| Formula | Functional | Remark | Log10 of the forward rate constant in s⁻¹ (200 °C) | Log10 of the forward rate constant in s⁻¹ (300 °C) | Log10 of the forward rate constant in s⁻¹ (400 °C) | Log10 of the backward rate constant in s⁻¹ (300 °C, per site at unit coverages) | Log10 of the reaction probability per collision from the gas (300 °C) |
|---|---|---|---|---|---|---|---|
| dissociation of adsorbed AlH2Br into adsorbed AlH2 and Br on Mo(110) | harmonic transition-state theory on r²SCAN+rVV10//rev-vdW-DF2 | the same calculation in rev-vdW-DF2 missed its lab check on barriers; only an estimate, as no saddle converged | 12.4 | 12.6 | 12.8 | 8.6 | 0.0 |